Computed values

[r2SCAN with half a core hole] amorphous InGaZnO4 of low density (5.53 g/cm³), O atom (of a hydroxyl; neighbours Zn at 1.87 Å (which has 4 O), Zn at 1.93 Å (4 O); H at 0.989 Å; 0.99 Å from the defect) at interstitial H (charge +1; as a hydroxyl; nearest metals Zn at 2.4 Å, Zn at 2.5 Å, Zn at 2.7 Å, In at 3.1 Å and Ga at 3.4 Å), 1 eV broadening, energy scale calibrated to ZnO's measured peak (remark: not checked against measurements; a learned potential made the glass; includes a lasting rearrangement of the glass): peak cross-section of the O K-edge absorption (1st of 2 peaks) = 0.65 Mb, peak cross-section of the O K-edge absorption (2nd of 2 peaks) = 1.32 Mb